DFT results

We ran AM05 on vacancy-ordered double perovskite cesium hexachlorostannate(IV) (remark: doubtful: the result may have an error that comes from the set-up or the analysis) and found that its calculated maximum gap around the Fermi energy is 2.865 eV. When Cs2SnCl6 (Fm-3m) is measured, the band gap is 3.9 eV (vacancy-ordered double perovskite).

When a neutral P vacancy defect in InAlPSb (P3m1) (36-atom host supercell, chemical potentials taken from the elemental phases) is calculated with PET-OMat-S (machine-learned potential), the formation enthalpy is 2.52 eV.

When Sb2SSeTe (R3m) is calculated with MACE-MPA-0+D3(BJ) (machine-learned potential), the G_Hill is 16.51 GPa, the VRH-averaged elastic modulus E is 43.63 GPa, the second-order elastic constant C11 is 70.03 GPa, the second-order elastic constant C12 is 32.22 GPa, the second-order elastic constant C13 is 31.33 GPa and the second-order elastic constant C33 is 46.10 GPa.

We ran r2SCAN meta-GGA on Pt4NiPdSi3 (Pm) and found that its mean density of states in a window of roughly ±0.4 eV centred on EF is 0.219 states/eV per atom.